Calculated properties

Calculations on the reaction O-Al(NMe2)2* + NH3 → O-Al(NH2)(NMe2)* + HNMe2 (co-reactant's ligand exchange; following O-H* + Al(NMe2)3 → O-Al(NMe2)2* + HNMe2; the grafted Al is bonded to one O and one OH of the surface) on low-cristobalite SiO2(101) carrying 4.9 single (Q³) SiOH groups per 100 Å² (calculated in a cell of 1.63 square nanometers) with RPBE//r2SCAN+rVV10 (remark: r2SCAN+rVV10 missed its lab check on barriers; a higher saddle may lie on the way; the saddle covers only a later part of the step; the saddle covers only part of the step) yield a backward activation energy from the adsorbed product complex of 0.09 eV.